Relaxed structures from a DFT study of the etch step (*Ge)2(*GeH)Si(OH) + H2O(g) → (*Ge)(*GeH)Si(OH)2 + *GeH (H2O breaking the Si-Ge back bond) on Si0.5Ge0.5(100), with OH on each dimer's Si and H on its Ge, on alternate sides of the row

They can include metastable forms, forms that only their symmetry keeps from distorting, and reference structures, such as a clean host or a free molecule. Many lattices were held, and may come from another functional. Learned potentials proposed many of the starting structures, and made any amorphous part.

A slab (28 Ge, 26 H, 5 O and 28 Si atoms), relaxed in r2SCAN+rVV10 with the first 32 atoms held:
87
Lattice="11.0667 0 0 0 11.0667 0 0 0 25" pbc="T T F"
H 3.598 0.842 6.015
H 9.121 0.841 6.005
H 4.704 1.916 6.021
H 10.257 1.954 6.036
H 0.807 3.582 6.037
H 6.372 3.599 6.016
H 1.93 4.685 6.029
H 7.483 4.721 6.046
H 9.133 6.326 6.044
H 3.584 6.371 6
H 4.724 7.489 6.036
H 10.237 7.505 6.044
H 0.831 9.102 6.049
H 6.342 9.119 6.042
H 1.928 10.234 6.016
H 7.467 10.225 6.018
Ge 2.767 0 6.959
Ge 8.3 0 6.959
Si 0 2.767 6.959
Ge 5.533 2.767 6.959
Ge 2.767 5.533 6.959
Si 8.3 5.533 6.959
Si 0 8.3 6.959
Si 5.533 8.3 6.959
Si 1.383 1.383 8.343
Ge 6.917 1.383 8.343
Si 4.15 4.15 8.343
Ge 9.683 4.15 8.343
Si 1.383 6.917 8.343
Si 6.917 6.917 8.343
Ge 4.15 9.683 8.343
Ge 9.683 9.683 8.343
Si 2.72 2.809 9.674
Si 0.049 5.517 9.704
Ge 5.539 5.529 9.728
Ge 2.754 8.279 9.747
Si 8.255 8.303 9.69
Si 5.546 11.052 9.719
Ge 0.001 0.044 9.765
Ge 8.335 2.737 9.793
Ge 4.11 1.388 10.995
Ge 9.665 6.906 10.997
Si 1.357 4.126 11.13
Si 6.939 4.158 11.074
Si 1.4 9.704 11.07
Si 9.719 1.395 11.238
Ge 4.167 6.917 11.223
Ge 6.907 9.673 11.172
Ge 5.532 2.774 12.383
Si 8.285 5.538 12.373
Ge 11.046 8.338 12.386
Si 2.766 11.057 12.377
Si 0.039 2.757 12.584
Ge 2.726 5.487 12.602
Si 5.54 8.31 12.641
Ge 8.347 11.056 12.65
Si 1.447 1.287 13.837
Si 6.988 6.848 13.84
Si 4.083 9.76 13.846
Ge 9.637 4.22 13.869
Ge 1.304 6.985 13.918
Ge 6.822 1.418 13.951
Ge 4.202 4.078 13.958
Si 9.785 9.625 13.955
Si 4.987 0.427 15.137
Ge 7.73 3.35 15.148
Si 6.014 5.12 15.118
Si 10.552 6.033 15.12
Ge 8.805 7.774 15.135
Ge 2.261 8.873 15.136
Si 0.514 10.61 15.137
Ge 3.253 2.172 15.158
H 2.836 2.522 16.605
H 8.095 3.013 16.63
O 10.957 5.466 16.648
O 5.544 5.565 16.646
H 8.371 8.112 16.584
H 2.673 8.5 16.579
O 5.353 10.923 16.651
O 0.194 11.037 16.688
H 0.17 0.935 16.862
O 10.865 2.637 16.896
H 9.903 2.729 16.881
H 0.116 3.555 16.9
H 6.072 6.244 17.078
H 0.329 6.094 17.231
H 5.722 0.489 17.274

A slab (28 Ge, 26 H, 5 O and 28 Si atoms), relaxed in r2SCAN+rVV10 with the first 32 atoms held:
87
Lattice="11.0667 0 0 0 11.0667 0 0 0 25" pbc="T T F"
H 3.598 0.842 6.015
H 9.121 0.841 6.005
H 4.704 1.916 6.021
H 10.257 1.954 6.036
H 0.807 3.582 6.037
H 6.372 3.599 6.016
H 1.93 4.685 6.029
H 7.483 4.721 6.046
H 9.133 6.326 6.044
H 3.584 6.371 6
H 4.724 7.489 6.036
H 10.237 7.505 6.044
H 0.831 9.102 6.049
H 6.342 9.119 6.042
H 1.928 10.234 6.016
H 7.467 10.225 6.018
Ge 2.767 0 6.959
Ge 8.3 0 6.959
Si 0 2.767 6.959
Ge 5.533 2.767 6.959
Ge 2.767 5.533 6.959
Si 8.3 5.533 6.959
Si 0 8.3 6.959
Si 5.533 8.3 6.959
Si 1.383 1.383 8.343
Ge 6.917 1.383 8.343
Si 4.15 4.15 8.343
Ge 9.683 4.15 8.343
Si 1.383 6.917 8.343
Si 6.917 6.917 8.343
Ge 4.15 9.683 8.343
Ge 9.683 9.683 8.343
Si 2.722 2.823 9.674
Si 0.057 5.516 9.705
Ge 5.514 5.541 9.738
Si 8.267 8.301 9.688
Si 5.547 11.052 9.719
Ge 0.014 0.013 9.755
Ge 8.325 2.75 9.784
Ge 2.751 8.277 9.757
Ge 4.116 1.405 10.986
Ge 9.686 6.911 10.999
Si 1.368 4.141 11.145
Si 6.93 4.178 11.069
Si 1.395 9.678 11.101
Si 9.72 1.373 11.173
Ge 6.913 9.665 11.159
Ge 4.124 6.911 11.267
Ge 5.525 2.803 12.386
Si 8.295 5.553 12.355
Si 2.781 11.064 12.36
Si 0.044 2.707 12.504
Ge 11.055 8.296 12.45
Ge 8.341 0.023 12.604
Si 5.561 8.294 12.63
Ge 2.667 5.504 12.719
Ge 9.622 4.129 13.732
Si 1.471 1.313 13.818
Si 7.016 6.844 13.849
Si 4.151 9.804 13.795
Ge 6.853 1.462 13.931
Si 9.757 9.666 13.907
Ge 4.234 4.108 14.002
Ge 1.244 7.017 14.131
H 10.569 5.072 14.488
Si 0.529 10.609 15.044
Si 5.044 0.445 15.107
Ge 2.362 8.956 15.097
Ge 3.289 2.169 15.156
Ge 7.828 3.328 15.168
Si 6.117 5.086 15.159
Ge 8.657 7.969 15.196
Si 10.688 6.893 15.99
H 7.981 8.575 16.453
H 2.84 2.467 16.61
H 8.264 2.964 16.605
H 2.78 8.72 16.568
O 0.043 10.885 16.629
O 5.416 10.934 16.619
O 5.848 5.48 16.748
O 10.613 5.459 16.798
H 5.3 6.253 16.917
H 6.034 0.392 17.138
H 11.044 8.884 17.11
H 0.651 0.329 17.175
O 0.099 7.925 17.188
H 10.632 5.587 17.753

A slab (28 Ge, 26 H, 5 O and 28 Si atoms), relaxed in r2SCAN+rVV10 with the first 32 atoms held:
87
Lattice="11.0667 0 0 0 11.0667 0 0 0 25" pbc="T T F"
H 3.598 0.842 6.015
H 9.121 0.841 6.005
H 4.704 1.916 6.021
H 10.257 1.954 6.036
H 0.807 3.582 6.037
H 6.372 3.599 6.016
H 1.93 4.685 6.029
H 7.483 4.721 6.046
H 9.133 6.326 6.044
H 3.584 6.371 6
H 4.724 7.489 6.036
H 10.237 7.505 6.044
H 0.831 9.102 6.049
H 6.342 9.119 6.042
H 1.928 10.234 6.016
H 7.467 10.225 6.018
Ge 2.767 0 6.959
Ge 8.3 0 6.959
Si 0 2.767 6.959
Ge 5.533 2.767 6.959
Ge 2.767 5.533 6.959
Si 8.3 5.533 6.959
Si 0 8.3 6.959
Si 5.533 8.3 6.959
Si 1.383 1.383 8.343
Ge 6.917 1.383 8.343
Si 4.15 4.15 8.343
Ge 9.683 4.15 8.343
Si 1.383 6.917 8.343
Si 6.917 6.917 8.343
Ge 4.15 9.683 8.343
Ge 9.683 9.683 8.343
Si 2.719 2.811 9.673
Si 0.051 5.517 9.705
Ge 5.54 5.527 9.728
Ge 2.756 8.276 9.747
Si 8.257 8.301 9.69
Si 5.547 11.051 9.718
Ge 0.003 0.04 9.767
Ge 8.334 2.738 9.794
Ge 4.113 1.391 10.991
Ge 9.665 6.903 11
Si 1.363 4.13 11.132
Si 6.941 4.16 11.077
Si 1.399 9.695 11.073
Si 9.719 1.393 11.234
Ge 4.167 6.914 11.226
Ge 6.907 9.67 11.168
Ge 5.531 2.776 12.385
Si 8.29 5.534 12.378
Ge 11.058 8.317 12.396
Si 2.774 11.052 12.367
Si 0.034 2.765 12.575
Ge 2.722 5.493 12.617
Si 5.545 8.307 12.64
Ge 8.344 11.055 12.644
Si 1.46 1.3 13.814
Si 6.995 6.848 13.846
Si 4.087 9.76 13.843
Ge 6.823 1.415 13.948
Ge 9.653 4.231 13.874
Si 9.774 9.613 13.944
Ge 4.209 4.085 13.965
Ge 1.287 6.963 13.961
Si 4.986 0.43 15.133
Ge 7.749 3.338 15.136
Si 6.037 5.109 15.125
Ge 8.813 7.764 15.146
Ge 2.27 8.866 15.133
Si 0.527 10.607 15.068
Ge 3.256 2.175 15.157
Si 10.543 6.017 15.203
O 0.212 0.143 16.606
H 2.822 2.505 16.605
H 8.098 2.996 16.618
H 8.359 8.137 16.581
H 2.663 8.557 16.595
O 5.583 5.541 16.659
O 5.34 10.933 16.654
O 10.871 5.607 16.753
H 11.046 4.657 16.929
H 0.172 2.036 16.988
H 9.913 2.795 17.027
O 10.864 2.92 17.139
H 6.124 6.203 17.102
H 5.593 0.522 17.31
H 11.033 10.571 17.282

A slab (28 Ge, 26 H, 5 O and 28 Si atoms), relaxed in r2SCAN+rVV10 with the first 32 atoms held:
87
Lattice="11.0667 0 0 0 11.0667 0 0 0 25" pbc="T T F"
H 3.598 0.842 6.015
H 9.121 0.841 6.005
H 4.704 1.916 6.021
H 10.257 1.954 6.036
H 0.807 3.582 6.037
H 6.372 3.599 6.016
H 1.93 4.685 6.029
H 7.483 4.721 6.046
H 9.133 6.326 6.044
H 3.584 6.371 6
H 4.724 7.489 6.036
H 10.237 7.505 6.044
H 0.831 9.102 6.049
H 6.342 9.119 6.042
H 1.928 10.234 6.016
H 7.467 10.225 6.018
Ge 2.767 0 6.959
Ge 8.3 0 6.959
Si 0 2.767 6.959
Ge 5.533 2.767 6.959
Ge 2.767 5.533 6.959
Si 8.3 5.533 6.959
Si 0 8.3 6.959
Si 5.533 8.3 6.959
Si 1.383 1.383 8.343
Ge 6.917 1.383 8.343
Si 4.15 4.15 8.343
Ge 9.683 4.15 8.343
Si 1.383 6.917 8.343
Si 6.917 6.917 8.343
Ge 4.15 9.683 8.343
Ge 9.683 9.683 8.343
Si 2.719 2.811 9.674
Si 0.048 5.518 9.705
Ge 5.544 5.525 9.727
Ge 2.757 8.275 9.746
Si 8.255 8.302 9.691
Si 5.547 11.05 9.717
Ge 0.001 0.044 9.764
Ge 8.335 2.737 9.795
Ge 4.112 1.387 10.991
Ge 9.662 6.903 10.999
Si 1.357 4.128 11.131
Si 6.944 4.161 11.08
Si 1.399 9.7 11.065
Si 9.72 1.394 11.237
Ge 4.173 6.914 11.222
Ge 6.907 9.672 11.172
Ge 5.534 2.771 12.381
Si 8.293 5.533 12.386
Ge 11.051 8.331 12.382
Si 2.772 11.05 12.367
Si 0.032 2.765 12.582
Ge 2.721 5.496 12.602
Si 5.545 8.306 12.642
Ge 8.344 11.057 12.65
Si 1.446 1.282 13.815
Si 4.086 9.758 13.842
Ge 4.19 4.068 13.948
Ge 9.652 4.235 13.89
Si 6.992 6.845 13.852
Ge 1.297 6.985 13.927
Si 9.766 9.6 13.946
Ge 6.834 1.433 13.954
Si 5.003 0.423 15.123
Ge 3.253 2.152 15.149
Si 6.018 5.092 15.1
Ge 2.261 8.88 15.131
Si 0.489 10.604 15.09
Ge 7.762 3.342 15.182
Si 10.581 6.031 15.187
Ge 8.815 7.749 15.158
H 2.819 2.482 16.599
H 8.137 3.005 16.647
O 5.46 5.572 16.615
H 8.364 8.126 16.591
H 2.665 8.533 16.582
O 5.372 10.933 16.645
O 0.021 11.065 16.616
O 11.009 5.626 16.718
H 0.906 5.572 16.888
H 3.546 5.541 17.002
H 0.608 0.608 17.074
H 5.997 6.237 17.062
H 5.953 0.423 17.171
O 2.64 5.461 17.349
H 2.74 5.503 18.304

A slab (28 Ge, 26 H, 5 O and 28 Si atoms), relaxed in r2SCAN+rVV10 with the first 32 atoms held:
87
Lattice="11.0667 0 0 0 11.0667 0 0 0 25" pbc="T T F"
H 3.598 0.842 6.015
H 9.121 0.841 6.005
H 4.704 1.916 6.021
H 10.257 1.954 6.036
H 0.807 3.582 6.037
H 6.372 3.599 6.016
H 1.93 4.685 6.029
H 7.483 4.721 6.046
H 9.133 6.326 6.044
H 3.584 6.371 6
H 4.724 7.489 6.036
H 10.237 7.505 6.044
H 0.831 9.102 6.049
H 6.342 9.119 6.042
H 1.928 10.234 6.016
H 7.467 10.225 6.018
Ge 2.767 0 6.959
Ge 8.3 0 6.959
Si 0 2.767 6.959
Ge 5.533 2.767 6.959
Ge 2.767 5.533 6.959
Si 8.3 5.533 6.959
Si 0 8.3 6.959
Si 5.533 8.3 6.959
Si 1.383 1.383 8.343
Ge 6.917 1.383 8.343
Si 4.15 4.15 8.343
Ge 9.683 4.15 8.343
Si 1.383 6.917 8.343
Si 6.917 6.917 8.343
Ge 4.15 9.683 8.343
Ge 9.683 9.683 8.343
Si 2.721 2.809 9.674
Si 0.053 5.511 9.705
Ge 5.54 5.528 9.729
Ge 2.754 8.278 9.745
Si 8.257 8.301 9.688
Si 5.542 11.054 9.72
Ge 0.002 0.044 9.767
Ge 8.335 2.74 9.792
Ge 4.107 1.39 11.001
Ge 9.665 6.896 10.991
Si 1.364 4.123 11.137
Si 6.94 4.158 11.078
Si 1.402 9.702 11.07
Si 9.722 1.403 11.236
Ge 4.161 6.915 11.222
Ge 6.907 9.672 11.164
Ge 5.533 2.776 12.39
Si 8.289 5.536 12.376
Ge 11.055 8.319 12.373
Si 2.759 11.06 12.385
Si 0.042 2.761 12.594
Ge 2.726 5.484 12.617
Si 5.538 8.309 12.628
Ge 8.343 11.064 12.632
Si 6.975 6.843 13.831
Si 4.09 9.762 13.835
Si 1.444 1.287 13.864
Ge 9.645 4.229 13.885
Ge 1.295 6.972 13.941
Si 9.784 9.626 13.909
Ge 6.835 1.427 13.951
Ge 4.211 4.079 13.974
Si 5.007 0.42 15.131
Si 6.042 5.102 15.13
Si 10.498 6.087 15.144
Ge 8.771 7.814 15.1
Ge 2.269 8.874 15.116
Si 0.495 10.592 15.123
Ge 3.267 2.165 15.171
Ge 7.763 3.334 15.172
H 2.847 2.511 16.62
H 8.162 2.992 16.629
H 8.356 8.153 16.554
H 2.715 8.517 16.559
O 5.38 10.906 16.641
O 5.578 5.562 16.656
O 0.11 11.026 16.665
O 10.759 5.832 16.782
H 0.251 5.088 17.03
H 6.144 6.2 17.101
H 5.888 0.423 17.213
H 10.986 10.246 17.224
H 10.901 7.62 17.662
O 0.087 8.513 17.952
H 1.043 8.46 18.058

A slab (28 Ge, 26 H, 5 O and 28 Si atoms), relaxed in r2SCAN+rVV10 with the first 32 atoms held:
87
Lattice="11.0667 0 0 0 11.0667 0 0 0 25" pbc="T T F"
H 3.598 0.842 6.015
H 9.121 0.841 6.005
H 4.704 1.916 6.021
H 10.257 1.954 6.036
H 0.807 3.582 6.037
H 6.372 3.599 6.016
H 1.93 4.685 6.029
H 7.483 4.721 6.046
H 9.133 6.326 6.044
H 3.584 6.371 6
H 4.724 7.489 6.036
H 10.237 7.505 6.044
H 0.831 9.102 6.049
H 6.342 9.119 6.042
H 1.928 10.234 6.016
H 7.467 10.225 6.018
Ge 2.767 0 6.959
Ge 8.3 0 6.959
Si 0 2.767 6.959
Ge 5.533 2.767 6.959
Ge 2.767 5.533 6.959
Si 8.3 5.533 6.959
Si 0 8.3 6.959
Si 5.533 8.3 6.959
Si 1.383 1.383 8.343
Ge 6.917 1.383 8.343
Si 4.15 4.15 8.343
Ge 9.683 4.15 8.343
Si 1.383 6.917 8.343
Si 6.917 6.917 8.343
Ge 4.15 9.683 8.343
Ge 9.683 9.683 8.343
Si 2.717 2.81 9.673
Si 0.051 5.515 9.706
Ge 5.544 5.528 9.728
Ge 2.757 8.276 9.745
Si 8.256 8.298 9.69
Si 5.546 11.05 9.719
Ge 0.001 0.047 9.764
Ge 8.333 2.741 9.794
Ge 4.11 1.392 10.991
Ge 9.661 6.895 10.999
Si 1.358 4.126 11.136
Si 6.945 4.164 11.082
Si 1.402 9.704 11.06
Si 9.72 1.403 11.236
Ge 4.169 6.914 11.222
Ge 6.906 9.667 11.17
Ge 5.526 2.783 12.38
Si 8.297 5.529 12.398
Ge 11.046 8.338 12.367
Si 2.771 11.052 12.37
Si 0.031 2.77 12.594
Ge 2.729 5.487 12.609
Si 5.545 8.297 12.643
Ge 8.338 11.065 12.631
Si 1.452 1.288 13.823
Si 4.089 9.757 13.84
Ge 6.832 1.44 13.93
Ge 9.647 4.228 13.923
Si 6.989 6.835 13.859
Ge 1.288 6.984 13.909
Si 9.764 9.617 13.921
Ge 4.216 4.089 13.976
Si 5.019 0.422 15.115
Ge 3.267 2.156 15.149
Ge 8.793 7.79 15.135
Ge 2.254 8.88 15.115
Si 0.48 10.606 15.084
Ge 7.769 3.302 15.211
Si 6.067 5.079 15.156
Si 10.547 6.08 15.171
H 2.825 2.481 16.602
H 8.138 2.839 16.631
H 8.376 8.185 16.57
H 2.655 8.514 16.57
O 5.4 10.925 16.63
O 11.064 11.037 16.612
O 5.688 5.555 16.715
O 10.99 5.773 16.752
H 5.008 6.233 16.779
H 0.866 5.834 16.934
H 0.588 0.551 17.102
H 5.999 0.402 17.152
O 8.369 5.294 17.544
H 7.57 5.815 17.687
H 9.128 5.835 17.789

A slab (28 Ge, 26 H, 5 O and 28 Si atoms), relaxed in r2SCAN+rVV10 with the first 32 atoms held:
87
Lattice="11.0667 0 0 0 11.0667 0 0 0 25" pbc="T T F"
H 3.598 0.842 6.015
H 9.121 0.841 6.005
H 4.704 1.916 6.021
H 10.257 1.954 6.036
H 0.807 3.582 6.037
H 6.372 3.599 6.016
H 1.93 4.685 6.029
H 7.483 4.721 6.046
H 9.133 6.326 6.044
H 3.584 6.371 6
H 4.724 7.489 6.036
H 10.237 7.505 6.044
H 0.831 9.102 6.049
H 6.342 9.119 6.042
H 1.928 10.234 6.016
H 7.467 10.225 6.018
Ge 2.767 0 6.959
Ge 8.3 0 6.959
Si 0 2.767 6.959
Ge 5.533 2.767 6.959
Ge 2.767 5.533 6.959
Si 8.3 5.533 6.959
Si 0 8.3 6.959
Si 5.533 8.3 6.959
Si 1.383 1.383 8.343
Ge 6.917 1.383 8.343
Si 4.15 4.15 8.343
Ge 9.683 4.15 8.343
Si 1.383 6.917 8.343
Si 6.917 6.917 8.343
Ge 4.15 9.683 8.343
Ge 9.683 9.683 8.343
Si 2.723 2.821 9.675
Si 0.057 5.514 9.705
Ge 5.514 5.542 9.736
Si 8.266 8.302 9.688
Si 5.545 11.053 9.718
Ge 0.015 0.012 9.757
Ge 8.327 2.749 9.784
Ge 2.751 8.276 9.757
Ge 4.113 1.4 10.99
Ge 9.689 6.915 10.997
Si 1.368 4.139 11.145
Si 6.927 4.174 11.066
Si 1.396 9.679 11.104
Si 9.717 1.369 11.175
Ge 6.91 9.667 11.159
Ge 4.127 6.913 11.267
Si 8.288 5.56 12.344
Ge 5.525 2.799 12.386
Si 2.777 11.065 12.369
Si 0.049 2.698 12.505
Ge 11.054 8.299 12.451
Ge 8.342 0.016 12.609
Si 5.557 8.303 12.632
Ge 2.669 5.505 12.712
Ge 9.599 4.113 13.711
Si 1.465 1.305 13.833
Si 7.014 6.848 13.842
Si 4.14 9.8 13.81
Ge 6.845 1.451 13.933
Si 9.771 9.674 13.915
Ge 4.221 4.097 13.993
Ge 1.255 7.02 14.122
H 10.547 5.068 14.474
Si 5.03 0.448 15.118
Si 6.072 5.11 15.139
Ge 2.341 8.964 15.114
Si 0.524 10.628 15.095
Ge 3.276 2.175 15.168
Ge 7.792 3.34 15.159
Ge 8.662 7.971 15.186
Si 10.677 6.856 15.955
H 10.499 4.666 16.498
H 7.989 8.545 16.461
O 0.135 0.022 16.639
H 2.841 2.499 16.616
H 8.261 2.994 16.595
H 2.783 8.694 16.573
O 5.406 10.923 16.622
O 5.623 5.564 16.669
O 10.62 5.523 16.918
H 6.175 6.22 17.106
O 0.047 8.031 17.056
H 5.807 0.47 17.244
H 10.959 10.326 17.182
H 0.731 7.762 17.681

A slab (28 Ge, 26 H, 5 O and 28 Si atoms), relaxed in r2SCAN+rVV10 with the first 32 atoms held:
87
Lattice="11.0667 0 0 0 11.0667 0 0 0 25" pbc="T T F"
H 3.598 0.842 6.015
H 9.121 0.841 6.005
H 4.704 1.916 6.021
H 10.257 1.954 6.036
H 0.807 3.582 6.037
H 6.372 3.599 6.016
H 1.93 4.685 6.029
H 7.483 4.721 6.046
H 9.133 6.326 6.044
H 3.584 6.371 6
H 4.724 7.489 6.036
H 10.237 7.505 6.044
H 0.831 9.102 6.049
H 6.342 9.119 6.042
H 1.928 10.234 6.016
H 7.467 10.225 6.018
Ge 2.767 0 6.959
Ge 8.3 0 6.959
Si 0 2.767 6.959
Ge 5.533 2.767 6.959
Ge 2.767 5.533 6.959
Si 8.3 5.533 6.959
Si 0 8.3 6.959
Si 5.533 8.3 6.959
Si 1.383 1.383 8.343
Ge 6.917 1.383 8.343
Si 4.15 4.15 8.343
Ge 9.683 4.15 8.343
Si 1.383 6.917 8.343
Si 6.917 6.917 8.343
Ge 4.15 9.683 8.343
Ge 9.683 9.683 8.343
Si 2.722 2.823 9.674
Si 0.057 5.515 9.705
Ge 5.514 5.54 9.738
Si 8.268 8.301 9.687
Si 5.546 11.052 9.718
Ge 0.015 0.012 9.756
Ge 8.326 2.75 9.784
Ge 2.751 8.275 9.756
Ge 4.114 1.404 10.986
Ge 9.685 6.91 10.999
Si 1.367 4.139 11.146
Si 6.927 4.175 11.069
Si 1.394 9.675 11.101
Si 9.719 1.372 11.174
Ge 6.912 9.665 11.159
Ge 4.126 6.91 11.267
Ge 5.522 2.801 12.389
Si 8.291 5.551 12.353
Ge 11.055 8.294 12.45
Si 2.777 11.065 12.359
Si 0.042 2.706 12.506
Ge 8.341 0.023 12.606
Si 5.561 8.295 12.629
Ge 2.668 5.502 12.718
Ge 9.618 4.129 13.731
Si 1.47 1.312 13.82
Si 7.016 6.844 13.849
Si 4.149 9.805 13.791
Ge 6.854 1.461 13.934
Si 9.758 9.664 13.907
Ge 4.233 4.108 14.005
Ge 1.245 7.014 14.129
H 10.574 5.076 14.471
Si 0.531 10.604 15.045
Si 5.043 0.443 15.108
Ge 2.362 8.953 15.093
Ge 3.287 2.169 15.159
Ge 7.827 3.329 15.174
Si 6.116 5.088 15.161
Ge 8.66 7.966 15.196
Si 10.688 6.884 15.987
H 7.985 8.575 16.452
H 2.838 2.467 16.613
H 8.261 2.968 16.612
H 2.779 8.719 16.564
O 0.047 10.871 16.633
O 5.414 10.913 16.613
O 5.846 5.489 16.749
O 10.593 5.445 16.784
H 5.363 6.303 16.918
H 6.04 0.355 17.138
H 11.047 8.866 17.111
H 0.668 0.293 17.185
O 0.1 7.907 17.191
H 10.602 5.568 17.74

A slab (28 Ge, 26 H, 5 O and 28 Si atoms), relaxed in r2SCAN+rVV10 with the first 32 atoms held:
87
Lattice="11.0667 0 0 0 11.0667 0 0 0 25" pbc="T T F"
H 3.598 0.842 6.015
H 9.121 0.841 6.005
H 4.704 1.916 6.021
H 10.257 1.954 6.036
H 0.807 3.582 6.037
H 6.372 3.599 6.016
H 1.93 4.685 6.029
H 7.483 4.721 6.046
H 9.133 6.326 6.044
H 3.584 6.371 6
H 4.724 7.489 6.036
H 10.237 7.505 6.044
H 0.831 9.102 6.049
H 6.342 9.119 6.042
H 1.928 10.234 6.016
H 7.467 10.225 6.018
Ge 2.767 0 6.959
Ge 8.3 0 6.959
Si 0 2.767 6.959
Ge 5.533 2.767 6.959
Ge 2.767 5.533 6.959
Si 8.3 5.533 6.959
Si 0 8.3 6.959
Si 5.533 8.3 6.959
Si 1.383 1.383 8.343
Ge 6.917 1.383 8.343
Si 4.15 4.15 8.343
Ge 9.683 4.15 8.343
Si 1.383 6.917 8.343
Si 6.917 6.917 8.343
Ge 4.15 9.683 8.343
Ge 9.683 9.683 8.343
Si 2.722 2.824 9.674
Si 0.056 5.516 9.705
Ge 5.513 5.541 9.738
Si 8.267 8.302 9.687
Si 5.546 11.053 9.717
Ge 0.017 0.008 9.756
Ge 8.325 2.751 9.784
Ge 2.751 8.275 9.757
Ge 4.113 1.402 10.984
Ge 9.688 6.915 10.999
Si 1.369 4.143 11.146
Si 6.927 4.175 11.07
Si 1.394 9.672 11.106
Si 9.717 1.368 11.169
Ge 6.911 9.666 11.158
Ge 4.124 6.911 11.269
Si 8.288 5.56 12.349
Ge 5.522 2.798 12.387
Si 2.781 11.062 12.359
Si 0.047 2.698 12.494
Ge 11.055 8.291 12.46
Ge 8.341 0.021 12.606
Si 5.56 8.299 12.629
Ge 2.658 5.514 12.724
Ge 9.61 4.116 13.707
Si 1.47 1.31 13.816
Si 7.017 6.852 13.849
Si 4.146 9.802 13.798
Ge 6.847 1.454 13.936
Si 9.759 9.67 13.911
Ge 4.222 4.104 13.992
Ge 1.233 7.014 14.153
H 10.576 5.058 14.457
Si 0.536 10.605 15.048
Si 5.032 0.445 15.116
Si 6.077 5.109 15.143
Ge 2.363 8.95 15.106
Ge 3.281 2.173 15.158
Ge 7.802 3.343 15.156
Ge 8.656 7.979 15.203
Si 10.675 6.906 16.036
H 10.387 4.714 16.424
H 7.956 8.594 16.443
H 2.829 2.479 16.608
H 8.266 2.993 16.593
H 2.779 8.73 16.575
O 0.051 10.888 16.632
O 5.387 10.922 16.624
O 5.621 5.537 16.675
O 10.554 5.526 16.912
H 11.029 8.903 17.104
H 0.695 0.253 17.204
H 5.859 0.44 17.225
H 6.189 6.148 17.155
O 0.103 7.949 17.197

A slab (28 Ge, 26 H, 5 O and 28 Si atoms), relaxed in r2SCAN+rVV10 with the first 32 atoms held:
87
Lattice="11.0667 0 0 0 11.0667 0 0 0 25" pbc="T T F"
H 3.598 0.842 6.015
H 9.121 0.841 6.006
H 4.704 1.916 6.021
H 10.257 1.954 6.036
H 0.807 3.582 6.037
H 6.372 3.599 6.017
H 1.93 4.685 6.029
H 7.483 4.721 6.046
H 9.133 6.326 6.044
H 3.584 6.371 6
H 4.724 7.488 6.036
H 10.237 7.505 6.044
H 0.831 9.102 6.049
H 6.342 9.119 6.042
H 1.928 10.234 6.017
H 7.467 10.225 6.018
Ge 2.767 0 6.959
Ge 8.3 0 6.959
Si 0 2.767 6.959
Ge 5.533 2.767 6.959
Ge 2.767 5.533 6.959
Si 8.3 5.533 6.959
Si 0 8.3 6.959
Si 5.533 8.3 6.959
Si 1.383 1.383 8.343
Ge 6.917 1.383 8.343
Si 4.15 4.15 8.343
Ge 9.683 4.15 8.343
Si 1.383 6.917 8.343
Si 6.917 6.917 8.343
Ge 4.15 9.683 8.343
Ge 9.683 9.683 8.343
Si 2.722 2.822 9.674
Si 0.056 5.515 9.706
Ge 5.515 5.539 9.737
Si 8.267 8.3 9.688
Si 5.547 11.051 9.719
Ge 0.014 0.012 9.757
Ge 8.325 2.75 9.785
Ge 2.75 8.276 9.757
Ge 4.114 1.403 10.987
Ge 9.682 6.908 11.001
Si 1.365 4.136 11.146
Si 6.926 4.173 11.071
Si 1.393 9.674 11.104
Si 9.716 1.371 11.175
Ge 6.912 9.663 11.16
Ge 4.123 6.908 11.266
Ge 5.523 2.799 12.392
Si 8.289 5.549 12.356
Si 2.778 11.063 12.36
Si 0.039 2.704 12.507
Ge 11.05 8.294 12.452
Ge 8.337 0.023 12.609
Si 5.56 8.292 12.629
Ge 2.664 5.501 12.717
Ge 9.617 4.127 13.736
Si 1.466 1.309 13.82
Si 4.15 9.802 13.794
Ge 6.85 1.46 13.942
Si 7.012 6.841 13.851
Si 9.755 9.666 13.912
Ge 4.23 4.108 14.002
Ge 1.24 7.012 14.129
H 10.57 5.076 14.477
Si 0.531 10.603 15.049
Si 5.033 0.445 15.114
Ge 2.361 8.949 15.092
Ge 3.28 2.171 15.155
Ge 7.824 3.329 15.178
Si 6.111 5.086 15.163
Ge 8.655 7.967 15.198
Si 10.684 6.885 15.99
H 7.977 8.576 16.452
H 2.833 2.469 16.61
H 8.261 2.968 16.615
H 2.779 8.712 16.562
O 0.057 10.873 16.639
O 5.386 10.925 16.627
O 10.592 5.448 16.791
O 5.837 5.482 16.751
H 5.32 6.275 16.921
H 11.045 8.869 17.113
H 0.681 0.295 17.187
H 5.917 0.425 17.194
O 0.099 7.91 17.191
H 10.601 5.571 17.747
